DFT results

formula & space group & case & functional & remark & result \\
\hline
VTaO$_4$ & R-3m, #166 & - & PBEsol+U & - & maximum site-projected spin moment 1.926 μB \\
PdNi$_3$Sn$_2$Si$_2$ & Pm, #6 & - & GGA-PBEsol & - & theoretical E$_{gap}$ 0.0 eV \\
PtBrCl & Cc, #9 & +1% (010) biaxial strain & rev-vdW-DF2 & doubtful & harmonic mean of the directional hole effective masses 1.713 mₑ \\
In2AlN3 & Immm & on the lattice of Sc2AlN3 & r²SCAN & - & bulk elastic modulus 287 GPa \\
BaCaSn2O6 & P4/mmm & - & rigid-ion Morse (force field) & - & volume per atom 13 A^3/atom \\
wurtzite AlN & P6$_3$mc, #186 & under uniaxial strain of -4.5% in the [11-20] direction & GGA-PBE & - & harmonic mean of the directional hole effective masses 0.789 mₑ; strain energy 23.60 meV atom⁻¹; axial stress under uniaxial loading (tensile positive) -16.10 GPa \\
CaSO$_4$ & Pmn2$_1$, #31 & - & HSE03 & - & theoretical smallest direct gap 8.023 eV \\
Pb$_2$ZrSnO$_6$ & P4/mmm, #123 & - & GGA-PBE & doubtful & harmonic mean of the directional hole effective masses 1.753 mₑ \\
TaW2Ge3Si3 & I4mm & - & r²SCAN & - & density 10.77 g cm⁻³; avg. NN distance r$_{NN}$ 2.649 Å; cell length a 3.286 Å; c lattice constant 24.30 Å; avg. NN distance at the Ta site (10 neighbors) 2.707 Å \\
ordered In$_{0.5}$Ga$_{0.25}$Al$_{0.25}$P & P-4m2, #115 & +0.5% (001) biaxial strain & r²SCAN & - & cell length a 4.027 Å; c lattice constant 11.35 Å; density 4.063 g cm⁻³; avg. NN distance r$_{NN}$ 2.429 Å; distance from phosphorus to the closest atom in its first coordination shell 2.390 Å; distance from P to its farthest first-shell neighbor 2.539 Å \\
ordered PbS$_{0.5}$Se$_{0.5}$ & R-3m, #166 & [1-100] axis strained by -1.5%, remaining dimensions unchanged & PET-MAD-S 1.6 (machine-learned potential) & - & strain energy 1.730 meV atom⁻¹; axial stress under uniaxial loading (tensile positive) -1.329 GPa \\
Rh$_2$Co$_4$Ni & Imm2, #44 & -2.4% equibiaxial strain in (100), other strain components zero & PET-OMat-S (machine-learned potential) & - & strain energy 18.97 meV atom⁻¹; average in-plane stress (σ$_{xx}$ + σ$_{yy}$)/2 (tensile > 0) -11.09 GPa \\